Q: What does DFT-HSE06 give for ZrIr2Ni (P4/mmm)?
A: The elastic Debye temperature is 409.9 K.

Task: estimate the DFT-r2SCAN result for KCdSbCl6 (P312) (-2% biaxial strain in the (0001) plane).
Answer: lowest optical phonon at the zone centre (negative if imaginary) 33.43 cm⁻¹, mean electronic relative permittivity 3.078, long-wavelength refractive index (mean over directions) 1.754 and birefringence (extraordinary less ordinary index) -0.163

Q: What does HSE12s give for Al₄PtRh₃ (Pmmm, No. 47)?
A: The density of states within about 0.2 eV of the Fermi level is 0.216 states/eV per atom.

Task: estimate the PBEsol+U result for MgKRbO₂ (I4mm, No. 107).
Answer: computed band gap 0.95 eV

Task: estimate the PET-MAD-S 1.6 (machine-learned potential) result for Ca2FeCo3Si2P2 (C2) (-2.4% biaxial strain in the (001) plane).
Answer: lowest optical phonon at the zone centre (negative if imaginary) 170.8 cm⁻¹

Task: estimate the AM05 result for In₃KF₄ (Pm, No. 6).
Answer: electron effective mass 0.53 electron masses

Task: estimate the DFT-r2SCAN result for InCdAs2 (P2/m).
Answer: density 6.468 g/cm³, mean distance to the nearest neighbour 2.643 Å, lattice constant a 4.598 Å, lattice constant b 3.995 Å, lattice constant c 5.469 Å and β of the conventional cell 105.5 °

Task: estimate the DFT-r2SCAN result for Mg₄SeTe₃ (R3m, No. 160) ((0001) plane strained biaxially by -2.4%, remaining dimensions unchanged).
Answer: computed band gap 2.65 eV

Q: What does MACE-MPA-0 (machine-learned potential) give for ZrVNi2Ge4 (P4mm)?
A: The shear modulus (Hill average) is 62.10 GPa, the Young's modulus (Hill average) is 159.0 GPa, the elastic constant C11 is 185.3 GPa, the elastic constant C12 is 100.1 GPa, the elastic constant C13 is 93.05 GPa and the elastic constant C33 is 150.0 GPa.

Q: What does DFT (LDA) give for V₂TeSe₃ (P-3m1, No. 164) (remark: doubtful: it includes the strain energy of another functional's geometry)?
A: The energy of mixing from VTe2 and VSe2 in the P-3m1 structure is -0.822 meV/atom.

Task: estimate the PET-OMAD-S (machine-learned potential) result for Zn₂MgSeTe₂ (P3m1, No. 156) (uniaxial strain ∥ [0001]: +2.4%).
Answer: volume 27.9 Å³ per atom

Q: What does DFT-PBEsol give for Mg2HgZnTe4 (Pmm2) (-0.8% biaxial strain in the (100) plane)?
A: The volume is 31.9 Å³ per atom.

Q: What does DFT-HSE06 give for ZnCu₂SiSe₂Te₂ (Fmm2, No. 42) (uniaxial strain ∥ [001]: +1%)?
A: The computed band gap is 1.04 eV.

Task: estimate the optB88-vdW result for SnCdBr₆ (R-3, No. 148).
Answer: volume 29.8 Å³ per atom

Task: estimate the RPA@PBEsol result for ZnRu₃ (P-6m2, No. 187) (remark: doubtful: it includes the strain energy of another functional's geometry).
Answer: formation energy -0.02 eV per atom

Task: estimate the DFT-r2SCAN result for InScGaAl2N5 (Cm) (remark: without LO-TO splitting).
Answer: highest zone-center phonon 743 cm⁻¹